Computed values

Crystal, Symmetry, System, Theory, Result
CuCoGaO₄, #74, at 600 K, r2SCAN+U, κ_lat (a axis) 13 W/m·K; lattice thermal conductivity κl in the b direction 12 W/m·K; phonon thermal conductivity parallel to c 13 W/m·K
Mg₂Ti₃O₈, #12, -, r²SCAN, maximum phonon frequency 773 cm^-1; highest longitudinal-optic mode frequency at the Brillouin zone centre 773 cm^-1; mean vibrational frequency 388 cm^-1; Debye temp. (from avg. phonon frequency) 745 K; width of the widest forbidden frequency range between phonon bands 0 cm^-1; zero-point energy 72.2 meV per atom
ScIr₃Si₇, #167, n-type conduction, HSE06 + SOC, thermoelectric power (TEP) at room temperature with doping of 1e+18 per cubic centimetre -43 uV/K; thermoelectric power (TEP) at room temperature with doping of 1e+19 per cubic centimetre -64 uV/K; thermoelectric power (TEP) at room temperature with doping of 1e+20 per cubic centimetre -107 uV/K; thermoelectric power (TEP) at room temperature with doping of 1e+21 per cubic centimetre -46 uV/K
SrGa₂S₄ (strontium thiogallate), #70, at 600 K, r²SCAN, median free path of the heat carriers 34 nm; median group velocity vg of the heat carriers 2.5 km s⁻¹; median τ of heat-carrying phonons 11 ps